First-principles data

Br6 Ca1 Cs2 Sr1 (P21/c); r2SCAN; volume 39.0 Å³/atom
Al1 Ga2 Se3 (P-31m); r2SCAN+rVV10; volume 24.8 Å³/atom